SevenNet-l3i5 (machine-learned potential) gives NiAuS2 [R-3m, #166] a G_VRH of 22.93 GPa, a Young's modulus (Voigt–Reuss–Hill average) of 63.88 GPa, a C11 of 111.4 GPa, a C12 of 67.62 GPa, a C13 of 84.61 GPa and a C33 of 284.8 GPa.
SevenNet-0 (machine-learned potential) gives Zn2BeHg2MgS6 [Cm, #8] a G_VRH of 22.28 GPa, a Young's modulus (Voigt–Reuss–Hill average) of 59.33 GPa, a maximum zone-centre vibrational frequency of the computational cell of 516.4 cm^-1, a ΔE_mix vs. Cm MgHg2Zn3S6 and Cm MgHg2Be3S6 of 12.43 meV per atom, a polycrystalline Poisson's ratio ν (Hill average) of 0.331 and an aggregate compressional wave velocity V_P of 4.275 km s⁻¹.
PET-MAD-S 1.6 (machine-learned potential) gives Mg3Hg2S2Te3 [Imm2, #44] a G_VRH of 16.12 GPa, a Young's modulus (Voigt–Reuss–Hill average) of 43.14 GPa, a polycrystalline Poisson's ratio ν (Hill average) of 0.338, an aggregate compressional wave velocity V_P of 3.581 km s⁻¹, an aggregate shear-wave velocity V_S of 1.772 km s⁻¹ and a Debye temperature derived from elastic moduli of 191.0 K.
MACE-MPA-0 (machine-learned potential) predicts that AuLiP2 [Cm, #8] has a G_VRH of 10.58 GPa, a Young's modulus (Voigt–Reuss–Hill average) of 29.13 GPa, a polycrystalline Poisson's ratio ν (Hill average) of 0.377, an aggregate compressional wave velocity V_P of 3.105 km s⁻¹, an aggregate shear-wave velocity V_S of 1.381 km s⁻¹ and a Debye temperature derived from elastic moduli of 171.2 K.
PET-OMat-S (machine-learned potential) predicts that Bi2AuNi [P-3m1, #164] has a G_VRH of 25.55 GPa, a Young's modulus (Voigt–Reuss–Hill average) of 68.98 GPa, a C11 of 109.0 GPa, a C12 of 61.15 GPa, a C13 of 58.14 GPa and a C33 of 117.8 GPa.
MACE-MPA-0 (machine-learned potential) gives GaZnNiSr [R3m, #160] a G_VRH of 19.68 GPa, a Young's modulus (Voigt–Reuss–Hill average) of 51.72 GPa, a C11 of 111.0 GPa, a C12 of 53.19 GPa, a C13 of 15.28 GPa and a C33 of 61.71 GPa.
GFN1-xTB (tight binding) gives Pb5GeTe6 [C2/m, #12] a G_VRH of 47.17 GPa, a Young's modulus (Voigt–Reuss–Hill average) of 121.2 GPa, a polycrystalline Poisson's ratio ν (Hill average) of 0.285, an aggregate compressional wave velocity V_P of 4.165 km s⁻¹, an aggregate shear-wave velocity V_S of 2.284 km s⁻¹ and a Debye temperature derived from elastic moduli of 247.7 K.
r²SCAN predicts that zinc-blende CdTe [F-43m, #216] (P = 1 GPa) has a G_VRH of 13.77 GPa, a Young's modulus (Voigt–Reuss–Hill average) of 37.47 GPa, a C11 of 55.40 GPa, a C12 of 39.33 GPa and a C44 of 19.76 GPa. Experimentally, CdTe (F-43m) at ambient pressure has a shear modulus of 14 GPa (polycrystal, 298 K) and a C12 of 36.5 GPa (single crystal, 293 K, ultrasonic). Experimentally, CdTe (cubic, F-43m) at ambient pressure has a C11 of 53.5 GPa and a C44 of 19.57 GPa (single crystal, 77 K, constant electric field). Experimentally, CdTe (zincblende, F-43m) at ambient pressure has a Young's modulus of 37 GPa.
PET-OMat-S (machine-learned potential) gives Hf2PtNiGe2 [P-4m2] a G_VRH of 69.33 GPa, a Young's modulus (Voigt–Reuss–Hill average) of 179.2 GPa, a C11 of 237.1 GPa, a C12 of 81.96 GPa, a C13 of 107.7 GPa and a C33 of 225.5 GPa.
PBEsol gives Ti3N4 [R-3m, #166] a G_VRH of 71.44 GPa, a Young's modulus (Voigt–Reuss–Hill average) of 194.7 GPa, a C11 of 404.7 GPa, a C12 of 212.2 GPa, a C13 of 151.5 GPa and a C33 of 316.9 GPa.
MACE-MPA-0 (machine-learned potential) gives InZn2LiSe4 [I-42m, #121] a G_VRH of 19.97 GPa, a Young's modulus (Voigt–Reuss–Hill average) of 51.89 GPa, a C11 of 56.67 GPa, a C12 of 34.24 GPa, a C13 of 35.95 GPa and a C33 of 63.92 GPa.
PBEsol gives In7PAs4Sb2 [R3m, #160] a G_VRH of 23.37 GPa, a Young's modulus (Voigt–Reuss–Hill average) of 60.97 GPa, a C11 of 86.56 GPa, a C12 of 37.64 GPa, a C13 of 30.75 GPa and a C33 of 96.24 GPa.
PBEsol predicts that Sn2K2Se5O [P1, #1] (remark: doubtful: it relaxed to a cell whose proportions differ from the given one's by over 8%) has a G_VRH of 6.75 GPa, a Young's modulus (Voigt–Reuss–Hill average) of 17.51 GPa, a polycrystalline Poisson's ratio ν (Hill average) of 0.296, an aggregate compressional wave velocity V_P of 2.400 km s⁻¹ and an aggregate shear-wave velocity V_S of 1.291 km s⁻¹.
PET-OMat-S (machine-learned potential) predicts that AgZn2B [R3m, #160] has a G_VRH of 18.29 GPa, a Young's modulus (Voigt–Reuss–Hill average) of 51.43 GPa, a C11 of 96.66 GPa, a C12 of 78.85 GPa, a C13 of 84.67 GPa and a C33 of 158.0 GPa.
PBEsol predicts that AlB2P2As [Imm2] has a G_VRH of 78.85 GPa, a Young's modulus (Voigt–Reuss–Hill average) of 194.7 GPa, a polycrystalline Poisson's ratio ν (Hill average) of 0.235, an empirical-model Hv of 11.91 GPa, an aggregate compressional wave velocity V_P of 8.123 km s⁻¹ and an aggregate shear-wave velocity V_S of 4.783 km s⁻¹.
PBEsol gives BaSrGe [F-43m] a G_VRH of 12.26 GPa, a Young's modulus (Voigt–Reuss–Hill average) of 31.60 GPa, a C11 of 51.26 GPa, a C12 of 11.65 GPa, a C44 of 8.81 GPa and a polycrystalline Poisson's ratio ν (Hill average) of 0.288.